Calculated properties

| Compound | Case | Functional | Remark | Result |
|---|---|---|---|---|
| bare amorphous HfO2 | bis(ethylbenzene)molybdenum adsorbed, 1.19 nm² cell, gas at 10 Pa | transition-state theory on ωB97M-V//r2SCAN+rVV10 | not checked against measurements; crowded by its periodic images; one patch of a glass that a learned potential made | log10 of the equilibrium fractional coverage by the intact molecule at 250 °C, ignoring reactions -0.1 |
| bare TiN(100) | Mo(CO)6 adsorbed on a full inhibitor layer of pivalic acid (bound by tBuCOOH → C5H9O2* + ½ H2; 3.9 per nm²), less one molecule per cell,, 1.78 nm² cell, gas at 10 Pa | transition-state theory on rev-vdW-DF2//r2SCAN+rVV10 | not checked against measurements; its electronic state is in doubt; with estimated vibrations | log10 of the equilibrium fractional coverage by the intact molecule at 250 °C, ignoring reactions -10.5 |
| bare W(110) | bis(diethylamino)silane adsorbed on a full inhibitor layer of aniline (bound by aniline → C6H6N* + ½ H2; 2.7 per nm²), 1.48 nm² cell, gas at 10 Pa | transition-state theory on r2SCAN+rVV10 | not checked against measurements; with estimated vibrations | log10 of the equilibrium fractional coverage by the intact molecule at 250 °C, ignoring reactions -7.3 |
| amorphous SiO2 with 4.1 OH per nm² | bis(1-dimethylamino-2-propoxo)nickel adsorbed on a full inhibitor layer of (dimethylamino)trimethylsilane (bound by SiMe3(NMe2) + H* → SiC3H9* + C2H7N; 2.8 per nm²), 1.45 nm² cell, gas at 10 Pa | transition-state theory on rev-vdW-DF2//r2SCAN+rVV10 | not checked against measurements; crowded by its periodic images; one patch of a glass that a learned potential made; the slab has a lower form; with estimated vibrations | log10 of the equilibrium fractional coverage by the intact molecule at 250 °C, ignoring reactions -10.6 |
| bare (110) face of copper | tricarbonyl(trimethylenemethane)ruthenium adsorbed on a full inhibitor layer of aniline (bound by aniline → C6H6N* + ½ H2; 3.7 per nm²), less one molecule per cell,, 1.08 nm² cell, gas at 10 Pa | transition-state theory on rev-vdW-DF2//r2SCAN+rVV10 | not checked against measurements; with estimated vibrations | log10 of the equilibrium fractional coverage by the intact molecule at 250 °C, ignoring reactions -9.2 |
| bare Ru(10-10) | MoO2Cl2 adsorbed on a full inhibitor layer of aniline (bound by aniline → C6H6N* + ½ H2; 3.3 per nm²), less one molecule per cell,, 0.92 nm² cell, gas at 10 Pa | transition-state theory on r2SCAN+rVV10 | not checked against measurements; r2SCAN+rVV10's magnetism here may be an artefact; with estimated vibrations | log10 of the equilibrium fractional coverage by the intact molecule at 400 °C, ignoring reactions 0.0 |